Calculated properties

DFT-PBEsol run on orthorhombic Ga6N3P2As (Pmm2, #25) finished: V/N = 15.6 Å3/atom
SG4 run on rhombohedral V2TiZr2N5 (R3m, #160) finished: V/N = 9.9 Å3/atom
DFT-r2SCAN run on orthorhombic ordered YGa0.5In0.5N2 (Cmmm, #65) finished: V/N = 13.5 Å3/atom
DFT-r2SCAN run on hexagonal HfIrSi (P-62m, #189) finished: V/N = 15.6 Å3/atom
PET-OMat-S+D3(BJ) (machine-learned potential) run on monoclinic Na2GeN2 (C2/m, #12) finished: V/N = 16.0 Å3/atom
PET-OMat-S (machine-learned potential) run on TiRu3Al5 (Imm2), at 2.5 GPa finished: V/N = 16.7 Å3/atom
HSE03+SOC run on Pt2SnSi2 (P63/mmc) finished: V/N = 17.5 Å3/atom
PET-OMAD-S (machine-learned potential) run on orthorhombic ordered HfSi0.5Ge0.5 (Pmmm, #47) finished: V/N = 17.7 Å3/atom